Simulation summary

| compound | space group | case | theory | lowest optical phonon frequency at Γ (imaginary shown as negative) [cm^-1] |
|---|---|---|---|---|
| IGZO | R3m | under biaxial strain of -2.4% in the (0001) plane | SevenNet-l3i5 (machine-learned potential) | 82.11 |
| As1 Br1 Hg2 | P3m1 | - | PBEsol | 17.21 |